Formula; Symmetry; Case; Theory; Result
Sc3GaC(100); Pm-3m; ScGa-terminated, with Sc2C beneath and, on the other side, Sc2C-terminated, with ScGa beneath; DFT (r2SCAN); "avg. surface energy γs 1.58 J m-2; tensile surface stress averaged over both faces and all in-plane directions 0.6 N/m"
wolframite-type ScTaO4; P2/c; neutral Ta vacancy, Ta-rich; DFT (r2SCAN); "unrelaxed formation energy E_f 19.85 eV; change in total magnetic moment 1 μ_B"
Al2Si2O5(OH)4; P1; -; r²SCAN+rVV10; "exfoliation energy normalised by in-plane area 32.2 meV/Å^2; exfoliation energy 44 meV atom⁻¹; exfoliation energy of the unrelaxed monolayer 64.5 meV/Å^2; vacuum level difference between the two sides of the monolayer 1.90 eV"
Ag2In2TeS3(001); C2; Ag-terminated, with Te beneath, from the bulk band edges; r²SCAN+rVV10; IP 5.47 eV